Calculated properties

Formula  Theory  Remark  Dissociation energy at 0 K [eV]
gas-phase dissociation MoO2(OiPr)⁺ → MoO2 + OiPr⁺ (rearranged)  ωB97M-V//ωB97X-D3(BJ)  not checked against measurements  1.56
breakup of the free negative ion SiFCl⁻ into SiCl⁻ and F fragments  ωB97M-V//ωB97X-D3(BJ)  not checked against measurements  5.96
the gas-phase dissociation CClBr2I⁻ → CClBrI + Br⁻  ωB97M-V//ωB97X-D3(BJ)  not checked against measurements  0.74
gas-phase dissociation NbCl5(PH3)⁺ (in loosely held pieces) → NbCl4(PH3)⁺ + Cl  ωB97M-V//ωB97X-D3(BJ)  not checked against measurements; DFT may falsely share the charge between the ion's pieces  1.07
gas-phase dissociation SnMe2(tBu)⁻ → SnMe2 + tBu⁻  ωB97M-V//ωB97X-D3(BJ)  not checked against measurements  3.09
the gas-phase dissociation PH2(OiPr)⁺ → PH2 + OiPr⁺ (rearranged)  ωB97M-V//ωB97X-D3(BJ)  not checked against measurements  0.39
gas-phase dissociation Ta(iPr)Cl4⁺ → Ta(iPr)Cl3⁺ (rearranged) + Cl  ωB97M-V//ωB97X-D3(BJ)  not checked against measurements  1.96
gas-phase dissociation Hf(NMe2)2(OEt)⁺ → Hf(NMe2)(OEt)⁺ + NMe2  ωB97M-V//ωB97X-D3(BJ)  not checked against measurements  4.20